Simulation summary

We ran r²SCAN+rVV10 on Na2WCl6 in P21/c and found that its theoretical density is 3.51 g cm⁻³, its E_hull (compound itself excluded from the hull) is 10 meV atom⁻¹ and its energy of cohesion is 3.62 eV/atom. When Mn2TaSi in Fm-3m is calculated with GGA-PBE, the theoretical density is 10.47 g cm⁻³, the E_hull (compound itself excluded from the hull) is 69 meV atom⁻¹, the energy of cohesion is 5.51 eV/atom and the total density of states (TDOS) at EF is 0.77 per eV per atom. When sodium lutetium silver oxide (NaLuAg₆O₈) in #200 is calculated with r²SCAN, the theoretical density is 7.59 g cm⁻³, the E_hull (compound itself excluded from the hull) is 36 meV atom⁻¹, the energy of cohesion is 3.71 eV/atom and the total density of states (TDOS) at EF is 0.39 per eV per atom. When copper cobalt oxide (Cu₂Co₉O₁₁) in #164 is calculated with r²SCAN+U, the theoretical density is 6.18 g cm⁻³, the E_hull (compound itself excluded from the hull) is 50 meV atom⁻¹ and the total density of states (TDOS) at EF is 0.26 per eV per atom. We ran r²SCAN on Pd₅AuBi₄ intermetallic in #25 (ISPIN = 1) and found that its theoretical density is 12.51 g cm⁻³, its energy of cohesion is 3.49 eV/atom and its total density of states (TDOS) at EF is 0.402 per eV per atom. We ran r²SCAN+rVV10 on Na2PdCl4 in P4/mmm and found that its theoretical density is 3.03 g cm⁻³, its E_hull (compound itself excluded from the hull) is 33 meV atom⁻¹ and its energy of cohesion is 3.21 eV/atom. We ran r²SCAN on Sr4LaRh12 in I-4m2 and found that its theoretical density is 8.65 g cm⁻³, its E_hull (compound itself excluded from the hull) is 130 meV atom⁻¹, its energy of cohesion is 4.69 eV/atom and its total density of states (TDOS) at EF is 0.81 per eV per atom. When lithium calcium nitride (LiCaN) in #62 is calculated with r²SCAN, the theoretical density is 2.39 g cm⁻³, the E_hull (compound itself excluded from the hull) is -37 meV atom⁻¹ and the energy of cohesion is 3.59 eV/atom.